Calculated properties

In the lab, Sn3N4 (γ, spinel, Fd-3m) shows a band gap of 1.55 eV.
Task: estimate the HSE06 result for beta-Sn3N4 (P63/m).
Answer: calculated band-gap energy 1.43 eV

Task: estimate the HSE06 result for Bi₂FeAlO₆ (R-3).
Answer: calculated band-gap energy 2.89 eV